Calculated properties

At the v2-sregTM level, vanadium(II) selenide (No. 194) (+1.2% biaxial strain in the (10-10) plane) (remark: not the ground state) shows a N(E) within ~0.2 eV of EF of 0.323 states/eV per atom, an average Fermi velocity of 2.596 10⁵ m/s, a near-EF spin polarization of 13.25 % and a maximum spin magnetic moment on a single atom of 2.533 μ_B.

According to r2SCAN+SOC, KFeTa2O6 (No. 225) (remark: not the ground state) has a maximum spin magnetic moment on a single atom of 3.157 μ_B and a largest absolute orbital contribution to an atom's magnetic moment of 0.077 μ_B.

According to rVV10, C20H16Br2 (No. 2) (remark: doubtful) has an electron effective mass m* of 1.55 m₀.

According to hybrid DFT (HSE06), La2TiZnAs2O2 (No. 115) has a N(E) within ~0.2 eV of EF of 0.348 states/eV per atom, a shear modulus (VRH average) of 45.21 GPa, a Young's modulus (Voigt–Reuss–Hill average) of 114.6 GPa, a C11 of 165.3 GPa, a C12 of 51.67 GPa and a C13 of 50.34 GPa.